transition-state theory on rev-vdW-DF2//r²SCAN+rVV10 run on amorphous TiO2 with 4.1 OH per nm², carrying the product of O-H* + MoF6 → O-MoF5* + HF (with that O pulled off the surface in the product's settled form), reaction MoOF5* + H2 → MoHOF4* + HF, 1.46 nm² cell, gas at 10 Pa (remark: not checked against measurements; one patch of a glass that a learned potential made; the precursor's own reaction is doubtful; the reference surface relaxed to a lower form; the surface rearranged as it relaxed) finished: log10(k_−1/s⁻¹) for the reverse step at 250 °C = 9.4, Arrhenius desorption energy E_des of the gaseous product, T = 250 °C = 0.36 eV, log10 of the desorption rate constant of the gaseous product in s⁻¹ at 250 °C = 12.5, lg of the reactive collision probability at the surface at 250 °C = -17.4
HSE06 on r²SCAN geometries run on melt-quenched amorphous InGaZnO₄ (quench rate 270 K/ps), Zn atom (neighbours O at 1.94, 2.00, 2.06 and 2.20 Å; nearest metal Zn at 3.11 Å; 2.09 Å from the defect) at an O vacancy (charge +1; the missing O was bonded to 2 In and 2 Zn; nearest metals Zn at 1.8 Å, In at 2.0 Å, Zn at 2.1 Å, In at 2.4 Å and Ga at 3.4 Å) (remark: not checked against measurements; a learned potential made the glass; it may ionize in a larger cell; the isotropic part lacks core polarization; this form is never the stable one in HSE06) finished: Fermi contact term a_iso for ⁶⁷Zn = 65.7 MHz, ⁶⁷Zn hyperfine coupling Axx (smallest-magnitude principal value) = 62.6 MHz, principal ⁶⁷Zn HFCC (middle in magnitude) = 63.6 MHz, largest-magnitude principal component of the zinc-67 hyperfine interaction = 70.8 MHz
transition-state theory on rev-vdW-DF2//r²SCAN+rVV10 run on amorphous SiO₂ with 4.1 OH/nm², reaction O-H* + HfCpCl3 → O-Hf(C5H5)Cl2* + HCl (HfCpCl3 = trichloro(cyclopentadienyl)hafnium) at a full inhibitor layer of bis(dimethylamino)dimethylsilane (bound by SiMe2(NMe2)2 + H* → SiC4H12N* + C2H7N; 2.1 per nm²), less one molecule per cell,, 1.45 nm² cell, gas at 10 Pa (remark: not checked against measurements; one patch of a glass that a learned potential made; the reference layer relaxed to a lower form; the slab has a lower form; with estimated vibrations) finished: log10 of the site-normalised net rate (s⁻¹) at 150 °C, parallel reactions not considered = -2.3, log10 of the site-normalised net rate (s⁻¹) at 250 °C, parallel reactions not considered = -2.1, log10 of the site-normalised net rate (s⁻¹) at 350 °C, parallel reactions not considered = -2.0
r²SCAN+rVV10 run on bare Ru(0001), RuO4 adsorbed on a full inhibitor layer of methanesulfonic acid (bound by MeSO3H → CH3SO3* + ½ H2; 5.7 per nm²), less one molecule per cell,, 1.57 nm² cell (remark: not checked against measurements) finished: molecular adsorption energy, E(surface + molecule) − E(surface) − E(molecule) = -3.23 eV
r²SCAN ΔSCF on r²SCAN+rVV10 geometries run on adsorbate-free Mo(110), surface Mo atom (bonded to 10 Mo, and to F of the adsorbate; level with the adsorbate-free surface's top heavy atom; one of 7 alike) beside reacted SF6 (split into S (on Mo) and 6 × F (on Mo)), coverage 0.89 per nm² (remark: its lab check passed, but had no case like this; other products may be lower) finished: Mo 3d5/2 core-electron binding energy (CEBE) from EF on a scale anchored to one measured line = 227.86 eV, Mo 3d5/2 binding energy shift relative to the substrate peak = -0.04 eV, initial-state contribution to the Mo 3d5/2 core-level shift relative to the substrate peak = 0.00 eV, final-state (screening) contribution to the Mo 3d5/2 binding energy shift from the substrate line = -0.04 eV
RPBE//rev-vdW-DF2 run on CH₂NH₂* → CH₂* + NH₂* on Si-terminated IrSi(011) (b < a < c) (remark: not checked against measurements) finished: surface reaction energy ΔE, each adsorbate in its own cell = -0.51 eV
PBE0-D3(BJ)/SMD//B3LYP-D4 with no outer waters run on aqueous conversion of [Co(C2H3N4)(H2O)5]⁺ (octahedral, quartet, ligand bound by 1 ring N) to [Co(C2H4N4)(OH)(H2O)3]⁺ (square pyramidal, quartet, ligand bound by 1 ring N, protonated at ring N), balanced by liquid water; ligand, in any protonation state: 3-amino-1,2,4-triazole (remark: not checked against measurements) finished: standard Gibbs free energy change at 25 °C = 5.6 kJ mol⁻¹
r²SCAN on r²SCAN+rVV10 geometries run on clean C54-TiSi₂(001) slab, surface Si atom (bonded to 2 Si and 4 Ti, and to Sn of the adsorbate; 0.1 Å below the adsorbate-free surface's top heavy atom) beside reacted Sn(NMe2)4 (split into C2H6NSn (on Si and Ti), 2 × C2H6N (on Ti) and C2H6N (on Si)), coverage 0.64 per nm² (remark: the thin slab distorts; the surface is metastable, as it has a lower form; other products may be lower) finished: atoms-in-molecules (AIM) charge on Si in the ground state = -0.72 e, Bader atomic charge q(Si) in the core-hole final state, hole charge counted = -1.25 e
r²SCAN+rVV10 run on bare Si(001)-2×1, band of the antisymmetric deformation of CH3 bonded to Si (2 modes per cell) at the reacting site after the step SiH3CH3(g) → SiH2CH3* + H* (at neighbouring atoms of two dimers in one row (bare Ge and bare Ge)), 2.4 nm² cell (remark: the product may have lower forms) finished: lowest harmonic frequency in the band = 1431 1/cm, maximum harmonic wavenumber among the band's modes = 1437 1/cm
PBEsol on HSE06 geometries run on beta-Si₃N₄, phosphorus replacing silicon, charge 0, spin 1/2, about C1 symmetry, nucleus: N with 1 P at 1.68 Å and 2 Si at 1.74 to 1.76 Å, 1.68 Å from the atom with the most spin (remark: this charge is never the stable one) finished: a_iso(¹⁴N) = 50.2 MHz, dipolar hyperfine coupling T of ¹⁴N (A∥ = A_iso + 2T) = 2.04 MHz, e²Qq/h (¹⁴N) = -2.68 MHz, N↑ − N↓ in the atom's Voronoi cell = 0.072 electrons
one-shot HSE06 on r²SCAN+rVV10 orbitals and geometries run on unsupported 6-cation-layer Hf₀.₅Zr₀.₅O₂ (100) slab cleaved from the monoclinic P21/c phase, Hf and Zr in alternate planes, in-plane lattice relaxed, with areas as cut, bare (remark: not checked against measurements) finished: surface energy γ (mean of both faces) = 1.7 J/m2, relative energy ΔE referenced to monoclinic P21/c bulk = 488.2 meV per cation
r²SCAN+rVV10 run on otherwise H-covered 4H-SiC(0001) with bilayer steps, reaction SiH2Cl2(g) → SiHCl2* + H* (dissociative adsorption; SiHCl2 goes to the C atom and H to the Si atom) at an atom of a step's edge and a top atom bonded to it (bare C and bare Si), 2.62 nm² cell (remark: this method missed its lab check on barriers) finished: activation energy from the adsorbed state = 0.30 eV, apparent activation energy (TS relative to the separated reactants) = -0.35 eV, ΔE‡_rev = 2.29 eV, maximum uphill energy along the reaction pathway, from any state to any later one = 0.30 eV
PBE0-D3(BJ)//ωB97X-D3(BJ) run on ion-pair dissociation of gaseous CF into C⁺ and F⁻ by electron impact (remark: not checked against measurements) finished: thermochemical threshold Eth(0 K) = 14.04 eV
transition-state theory on rev-vdW-DF2//r²SCAN+rVV10 run on clean tungsten (110) surface, reaction Hf(NMe2)4 → C8H23HfN4* + H* (by C-H scission; Hf(NMe2)4 = tetrakis(dimethylamido)hafnium) at a full inhibitor layer of hexafluoroacetylacetone (enol) (bound by Hhfac → C5HO2F6* + ½ H2; 2.0 per nm²), 1.48 nm² cell, gas at 10 Pa (remark: not checked against measurements; a product has no bond to the surface, and might desorb; the inhibitors move aside, over an unknown barrier; with estimated vibrations) finished: log10(k_−1/s⁻¹) for the reverse step at 250 °C = 3.8
r²SCAN+rVV10 run on layered hexagonal (held flat) GaN with Sc on 50% of the cation sites, with the dopants confined to every second basal plane, stress-free, Ga24Sc24N48 cell finished: cell volume normalized per cation site = 24.28 Å^3, c-to-a ratio = 1.264
ωB97M-V//ωB97X-D3(BJ) run on the gas-phase reaction Ru(dmbd)(CO)2 + C6H5OH → RuH(OC6H5)(dmbd)(CO)2, second reactant: a molecular model of a phenolic hydroxyl; surface modeled: an oxidised carbon mask, or a resist; dmbd: 2,3-dimethylbutadiene (remark: not checked against measurements; part of the path wasn't followed, so the barrier may be higher) finished: singlet TS enthalpy relative to isolated reactants (T = 298 K) = 66.9 kJ mol⁻¹